Calculated properties

zinc blende boron phosphide, Mo_B, electrically neutral, paramagnetic with 1 unpaired e⁻ | r²SCAN (remark: rough, as its electronic state depends on the k-points) | displacement of Mo from the lattice site 0.01 Å